PBEsol run on (Ca, Ge) co-doped layered hexagonal GaN with 25% Ca and 25% Ge on the cation sites, layers held flat, fully relaxed, single Ga24Ca12Ge12N48 SQS (remark: not checked against measurements) finished: relative energy (wurtzite phase = 0) = 307.3 meV per formula unit